DFT results

Within DFT (LDA), Ba3Nd2F12 [P-6] is found to have a mean atomic volume of 16 Å³/atom.